1. orthorhombic silicon diphosphide [Pbam, no. 55], 2D sheet, 2-layer-thick film: HSE06@PBE EA 3.86 eV
2. TiNbGe4(110) surface [F222, no. 22], film thickness 8.6 Å: GGA-PBEsol specific surface energy 2.00 J m-2